Computed values

| crystal | symmetry | case | method | remark | isotropic ³¹P hyperfine coupling a [MHz] | axial ³¹P hyperfine coupling b (A∥ = a + 2b) [MHz] |
|---|---|---|---|---|---|---|
| zinc-blende GaP | F-43m | vacancy of Ga next to interstitial H, charge 0, spin 1, about C3v symmetry, nucleus: P with 1 H at 1.41 Å and 3 Ga at 2.36 Å, 3.94 Å from the atom with the most spin | DD-PBE0 on HSE06 geometries | the isotropic part lacks core polarization | -9.08 | -1.05 |